Computed values

Within PET-OMat-S (machine-learned potential), InGa7Se8 [P-42m] (remark: doubtful: the cell and its end members may not have kept one structure) is found to have an energy of mixing from InSe and GaSe in the I4/mcm structure of 21.09 meV/atom.